Q: What does r²SCAN give for an interstitial chlorine atom in RhAl (space group Pm-3m, No. 221)?
A: The point-defect relaxation volume from a 216-site supercell calculation is 28.1 Å³, the shortest defect–Al distance is 2.10 Å and the Bader net charge of the chlorine atom forming the defect is -1.04 e.

Task: estimate the HSE06 result for an interstitial hydrogen atom in zinc-blende ZnS (space group F-43m, No. 216) (in its lowest form at each charge) (remark: not checked against measurements).
Answer: relaxation volume for q = -1, E_F at the VBM 3.8 Å³, relaxation volume at charge -1, Fermi level at the bottom of the conduction band -6.3 Å³, lower bound over defect orientations of the formation energy change per unit tensile biaxial strain in the (001) plane, charge -1, Fermi level at VBM -17 meV/%, biaxial strain coefficient of the defect formation energy ((001) plane, tensile positive), highest value over all orientations, charge state -1, Fermi energy at the valence-band edge -11 meV/%, rate of change of the formation energy with uniaxial-stress tensile strain along [110], q = -1, Fermi energy at the valence band edge, lowest value over orientations -17 meV/% and maximum strain derivative of the defect formation energy over orientations, uniaxial tension along [110], charge state -1, Fermi level at the VBM 6 meV/%

Q: What does r²SCAN give for an osmium atom occupying a zirconium lattice site in monoclinic ZrO2 (in its lowest form at each charge) (remark: not checked against measurements)?
A: The relaxation volume for q = -1, E_F at the VBM is 1.2 Å³ and the relaxation volume at charge -1, Fermi level at the bottom of the conduction band is 1.1 Å³.

Task: estimate the HSE06 result for the phosphorus–hydrogen complex (P_C–H_i) in 4H-SiC (space group P63mc, No. 186) (in its lowest form at each charge) (remark: the pair may not be bound; not checked against measurements).
Answer: relaxation volume for q = +2, E_F at the VBM 14.4 Å³, relaxation volume at charge +2, Fermi level at the bottom of the conduction band 15.1 Å³, dE_f/dε_∥ ((001) biaxial strain, tension positive, charge state +2, E_F = E_VBM) -414 meV/%, rate of change of the formation energy with uniaxial-stress tensile strain along [100], q = +2, Fermi energy at the valence band edge, lowest value over orientations -177 meV/% and maximum strain derivative of the defect formation energy over orientations, uniaxial tension along [100], charge state +2, Fermi level at the VBM -154 meV/%

Task: estimate the r²SCAN result for an interstitial chlorine atom in RuSi (space group Pm-3m, No. 221) (most stable site, Cl next to 2 Si and 4 Ru) (remark: rough, from a coarse k-mesh).
Answer: relaxation volume 28.5 Å³

Q: What does r²SCAN give for an interstitial bromine atom in Si (in the lowest form on its migration path) (remark: a rival form or path lies close; this method missed its lab check)?
A: The relaxation volume for q = +1, E_F at the VBM is 24.6 Å³ and the relaxation volume at charge +1, Fermi level at the bottom of the conduction band is 21.7 Å³.

Task: estimate the HSE06 result for B on In's site next to interstitial H in zinc-blende InP (space group F-43m) (in its lowest form at each charge).
Answer: relaxation volume for q = +1, E_F at the VBM -16.0 Å³, relaxation volume at charge +1, Fermi level at the bottom of the conduction band -1.8 Å³, dE_f/dε_∥ ((001) biaxial strain, tension positive, charge state +1, E_F = E_VBM) 64 meV/%, rate of change of the formation energy with uniaxial-stress tensile strain along [110], q = +1, Fermi energy at the valence band edge, lowest value over orientations -5 meV/% and maximum strain derivative of the defect formation energy over orientations, uniaxial tension along [110], charge state +1, Fermi level at the VBM 69 meV/%

Task: estimate the RPBE result for a gallium atom occupying a zirconium lattice site in rock-salt ZrN (space group Fm-3m, No. 225) (remark: not checked against measurements).
Answer: relaxation volume -2.1 Å³, formation energy sensitivity to equibiaxial tensile strain in the (001) plane, ∂E_form/∂ε 48 meV/% and strain coefficient of the formation energy for uniaxial stress along [100], tension positive 20 meV/%